formula, symmetry, method, VB effective density of states at room temperature [per cm³], energy separation to the next valence band of the same spin [eV], magnitude of the VBM offset between spin channels [eV]
Mn6O7F5, Amm2, r2SCAN+U, 2.7e+20, 0.14, 0.20